DFT results

| formula | space group | case | method | remark | result | experimental value |
|---|---|---|---|---|---|---|
| orthorhombic La2Al4SnSi3 | Amm2 | - | HSE12s+SOC | - | mean atomic volume 21 Å3/atom | - |
| trigonal VHfNbC3 | P3m1 | neutral Vac(V), 24-atom supercell | r²SCAN+SOC | doubtful: the average over energy may be far from the value at the Fermi level itself, and can even change the other way | near-Fermi-level density of states (DOS, window half-width ≈ 0.4 eV) 0.299 states/eV per atom | - |
| (11-20) trigonal Fe5Co surface | P-3m1 | 4.0 Å thick | HSE06 | doubtful: it includes the strain energy of another functional's geometry | surface energy σ 2.3 J m-2 | - |
| (11-20) rhombohedral Ru2RhCoAl4 surface | R3m | 8.3 Å thick | PBEsol | - | electron work function 4.8 eV | - |
| (110) tetragonal TiNbV surface | P4/nmm | 8.9 Å thick | HSE12s | - | near-Fermi-level density of states (DOS, window half-width ≈ 0.2 eV) 1.176 states/eV per atom | - |
| (110) tetragonal Mn2FeAl3 surface | P4/mmm | 4.0 Å thick | PBEsol | - | near-Fermi-level density of states (DOS, window half-width ≈ 0.2 eV) 0.741 states/eV per atom; electron spin polarization in an energy window around E_F -4.58 %; largest local spin magnetic moment μ_spin 2.914 Bohr magnetons | - |
| (100) orthorhombic LaAuAl surface | Imm2 | 6.9 Å thick | PBEsol | - | near-Fermi-level density of states (DOS, window half-width ≈ 0.2 eV) 0.771 states/eV per atom | - |
| orthorhombic TaTe5 | Cmcm | - | TM | - | near-Fermi-level density of states (DOS, window half-width ≈ 0.4 eV) 0.449 states/eV per atom | - |
| L10 manganese aluminum | - | - | HSE12s | - | near-Fermi-level density of states (DOS, window half-width ≈ 0.4 eV) 0.365 states/eV per atom; electron spin polarization in an energy window around E_F -50.64 %; largest local spin magnetic moment μ_spin 3.918 Bohr magnetons | MnAl (τ, P4/mmm): ordered moment = 1.94 μB (for Mn) |
| AlIn14Ga9Se24 | P31m | - | HSE12 | - | computed maximum gap around the Fermi energy 1.528 eV; computed energy separation between the highest filled and lowest empty states 1.528 eV | - |
| BaLaTe2 | P4/mmm | - | PBEsol | - | near-Fermi-level density of states (DOS, window half-width ≈ 0.4 eV) 0.562 states/eV per atom | - |
| Co2AlSi2 | P-3m1 | - | HLE17 | - | near-Fermi-level density of states (DOS, window half-width ≈ 0.4 eV) 0.327 states/eV per atom | - |